Crystal; Symmetry; Case; Method; Result
MoMn2Al5; I4/mmm; -; SCAN+rVV10; "electronic density of states near the Fermi level (within about 0.2 eV) 0.426 states/eV per atom; degree of spin polarisation around EF 15.58 %; maximum site-projected spin moment 2.782 μ_B"
CoPtCu6; P-6m2; on the lattice of CoPtNi6; PBEsol; magnetic moment per atom 0.2 Bohr magnetons per atom
N; P-1; at 3 GPa; rev-vdW-DF2; electron effective mass m* 1.12 m_e
PdFeOTe; Pmmn; spins parallel; r²SCAN; "electronic density of states near the Fermi level (within about 0.4 eV) 0.545 states/eV per atom; degree of spin polarisation around EF -17.71 %; maximum site-projected spin moment 3.467 μ_B"
FeZn2Al6; P-62m; -1% biaxial strain in the (0001) plane; PBEsol; "electronic density of states near the Fermi level (within about 0.2 eV) 0.429 states/eV per atom; ΔE vs. the undeformed cell 1.929 meV/atom; avg. in-plane stress (+ = tension) -2.048 GPa"
Co2NiCu2; C2/m; -; r²SCAN; magnetic moment per atom 0.9 Bohr magnetons per atom
Sn2Te; Cmcm; -; HSE06; electronic density of states near the Fermi level (within about 0.2 eV) 0.063 states/eV per atom
C10H4Cl2N2S; P-1; -; GW (G0W0 from r²SCAN); calculated energy gap 3.5 eV